crystal  space group  case  functional  remark  result
β-Si3N4  P63/m  Ge on Si's site next to Ge on Si's site, net spin 0 μB at charge 0 and 1 μB at charge -1  HISS  one charge is never the lowest (negative U); the pair isn't bound at some charges; such values missed their lab check  reorganisation energy λ for q = 0, starting at the q = -1 equilibrium geometry 1.82 eV; Huang–Rhys factor S for relaxation in charge state 0 from the geometry of charge state -1 38; effective mode energy in charge state 0, one-dimensional 0/-1 configuration coordinate 44 meV; effective mode energy in charge state -1, one-dimensional 0/-1 configuration coordinate 43 meV; free-to-bound emission linewidth at 0 K (hole capture in charge state -1) 0.73 eV
gaseous RuMe2  -  name: dimethylruthenium  binary-encounter-Bethe (BEB) theory on G0W0 levels//ωB97X-D3(BJ)  not checked against measurements  Maxwellian electron-impact ionization rate coefficient at Te = 2 eV 1.1e-15 m³/s; Maxwellian electron-impact ionization rate coefficient at Te = 3 eV 6.3e-15 m³/s; Maxwellian electron-impact ionization rate coefficient at Te = 5 eV 3.1e-14 m³/s; Maxwellian electron-impact ionization rate coefficient at Te = 10 eV 1.3e-13 m³/s
outward diffusion of O at the stepped Ir(211) surface  -  the most weakly bound atom of an adsorbed layer of 5.5 O atoms/nm² (4 per cell), with the others left on the surface, from its most stable site up to 2.15 Å deep to that on the surface  r²SCAN+rVV10 + harmonic transition-state theory on rescaled rev-vdW-DF2 geometries and vibrations  not checked against measurements; the highest saddle may be that of a move along the surface; rough, as the saddle is mainly a motion of other atoms; the saddle leads to a state with a displaced host atom  log₁₀ rate constant (s⁻¹) at 200 °C 12.8; log₁₀ rate constant (s⁻¹) at 300 °C 12.9; log₁₀ rate constant (s⁻¹) at 400 °C 12.9
gaseous Se(NH2)(NHtBu)  -  name: amido(tert-butylamido)selenium  G0W0@ωB97X-D3(BJ)//ωB97X-D3(BJ)  -  EB of occupied level 13 (numbered from the HOMO, degenerate levels grouped) 16.7 eV; EB of occupied level 14 (numbered from the HOMO, degenerate levels grouped) 18.4 eV
amorphous In-Ga mixed oxide with a molar In-to-Ga ratio of 2:1  -  O atom (neighbours Ga at 1.86 Å (which has 4 O), Ga at 1.88 Å (4 O), In at 2.08 Å (5 O); 1.87 Å from the defect) at an O vacancy (charge +2; the missing O was bonded to 3 In and 1 Ga; nearest metals Ga at 2.1 Å, In at 2.4 Å, In at 2.6 Å, Ga at 3.2 Å and In at 3.3 Å), spectral broadening 1 eV, measured ZnO peak used as the energy calibration standard  r²SCAN with a full core hole  not checked against measurements; a learned potential made the glass  X-ray absorption cross-section σ at O K-edge peak 1 of 2 1.24 Mb; O K-edge XAS peak cross-section (peak 2 of 2) 0.51 Mb
clean Cu2O(111)  -  O atom (in C11H19O2; bonded to C, and to Cu of the surface; one of 2 alike) of reacted 2,2,6,6-tetramethyl-3,5-heptanedione (enol) (split into C11H19O2 (on Cu) and H (on O)), coverage 0.81 × 10¹⁴ cm⁻²  r²SCAN on r²SCAN+rVV10 geometries  another termination may be more stable; the surface is metastable, as it has a lower form; includes a rearrangement of the slab; other products may be lower  ground-state Bader charge of O -1.21 e; range of initial-state O 1s core-level shifts among like atoms (max − min) 0.10 eV
bare tetragonal SrTiO3(001), TiO2-ended  -  ordered monolayer of the amine C4H11N (R-NH2 → RNH2*, R = butyl), 3.3 molecules per nm², 1 per cell  rev-vdW-DF2  this kind of calculation missed its lab check; such tilts were far too large  chain tilt angle from the surface normal 68 degrees
ferroelectric Pca2_1 Hf0.5Zr0.5O2(001) film sandwiched between Mo(110) electrodes under short-circuit conditions  -  8 cation planes thick, ordered alloy, bcc Mo strained to fit the film, single domain, polarization counted from cubic fluorite, with Ge in place of all the outermost cations at its top interface, polarized away from the top interface  PBEsol on r²SCAN+rVV10 geometries  not checked against measurements; an interface reacted; the film became distorted at an interface  change in electron barrier height at the top interface relative to the stoichiometric interface 1.05 eV
the reaction Ru(acac)3* → Ru(acac)2* + acac* on Ru(0001) precovered with 5.7 NH per nm²  -  1.59 nm² cell, acac: acetylacetonate  harmonic transition-state theory on optB88-vdW//rev-vdW-DF2  the same calculation in rev-vdW-DF2 missed its lab check on clean surfaces' barriers; the barrier may be far too high, as the path may not begin at the reactant's lowest pose; any barrier to entering the layer is left out; DFT didn't follow the whole path; may be too fast, as any rise to the separated fragments isn't counted  log10(reaction probability per collision from the gas) at 300 °C, site blocking by the layer ignored 0.0
amorphous Ga-Zn mixed oxide with a molar Ga-to-Zn ratio of 5:1  -  O atom (neighbours Ga at 1.87 Å (which has 4 O), Ga at 1.87 Å (4 O), Ga at 1.92 Å (4 O)), defect-free, melt-quenched sample 8, broadened by 1 eV, energy scale aligned to the experimental peak of ZnO  r²SCAN with a full core hole  such values missed their lab check; a learned potential made the glass  X-ray absorption onset E_onset at the O K edge (0.25 Mb criterion) 533.57 eV; spectral centroid Ec of the oxygen K-edge absorption in the range 528 to 548 eV 538.53 eV; photon energy hν of the single maximum in the O K-edge photoabsorption cross-section 535.3 eV
α-Al2O3  -  Ca incorporated on the Al sublattice next to H in an interstitial position (Ca_Al–H_i), spin-1/2 center with charge -1 and roughly C1 symmetry  DD-PBE0 on HSE06 geometries  this charge is never the stable one  summed spin population Σρ(Al) 0.02 electrons; summed spin population Σρ(Ca) 0.00 electrons; summed spin population Σρ(H) 0.67 electrons; summed spin population Σρ(O) 0.32 electrons
a-Al2SiO5  -  reaction Al-O + HBr → Al-Br + H-O of one molecule with one Al-O bond, for one 2.09 Å bond chosen for a low-energy transition state, attacked Al bonded to 5 O, leaving O bonded to 1 Si and 2 Al at 92° and 132° to that bond  r²SCAN+rVV10  not checked against measurements; a learned potential made the glass; the search is unsure in glasses with a metal  E(pre-reaction complex) − E(empty glass) − E(free molecule) -0.62 eV
F-exchanged hydroxylated monoclinic HfO2(-111) slab with 2.3 terminal and 2.3 bridging OH nm⁻² and 3.1 F nm⁻² in place of OH  -  recoil ejection of F from the surface, 1.31 nm² slab at 0 K, F launched at 8.337 eV along the outward normal from 1.11 Å below the top atom, 2 bonds to substrate Hf, single run  r²SCAN molecular dynamics  the fragment may still share charge with the slab where its flight was stopped  potential energy change at 59.38 fs 6.34 eV
aqueous-phase reaction [Zr(OH)2(H2O)6]²⁺ + C2H6O2 → [Zr(C2H5O2)(OH)(H2O)5]²⁺ + 2 H2O  -  ligand, in any protonation state: ethylene glycol  r²SCAN-D4/SMD//B3LYP-D4 with 12 explicit outer waters  not checked against measurements, and ωB97M-V/SMD's mean absolute error on binding constants is 2.5 log units  log10(Keq) at T = 25 °C 2.4
alpha-cristobalite SiO2 (101) surface, single silanol coverage 4.9 /nm²  -  reaction O-La(iPrCp)2* + O3 → O-La(iPrCp)(iPrCpO3)* (oxidant's insertion; following O-H* + La(iPrCp)3 → O-La(iPrCp)2* + iPrCpH; the grafted La is bonded to two O and two OH of the surface), 1.63 nm² supercell  transition-state theory on RPBE//r²SCAN+rVV10  not checked against measurements; a barrierless path may exist; a higher saddle may lie on the way; one determinant describes ozone poorly; the reference surface relaxed to a lower form  log10 of the number of barrier crossings per second per free site from the gas at 1 Torr, 100 °C -7.4; log10 of the number of barrier crossings per second per free site from the gas at 1 Torr, 200 °C -5.6; log10 of the number of barrier crossings per second per free site from the gas at 1 Torr, 300 °C -4.4; log10 of the number of barrier crossings per second per free site from the gas at 1 Torr, 400 °C -3.5
gas-phase ligand exchange Sc(Me-amd)Cp2 + Si2H6 → ScHCp2 + CH3NC(CH3)N(CH3)SiH2SiH3  -  Me-amd: N,N'-dimethylacetamidinate  transition-state theory with Eckart tunneling on PW6B95-D3(BJ)//ωB97X-D3(BJ)  not checked against measurements  log10(k∞/cm³ molecule⁻¹ s⁻¹) at 100 °C -29.1; log10(k∞/cm³ molecule⁻¹ s⁻¹) at 200 °C -24.7; log10(k∞/cm³ molecule⁻¹ s⁻¹) at 300 °C -22.1; log10(k∞/cm³ molecule⁻¹ s⁻¹) at 400 °C -21.0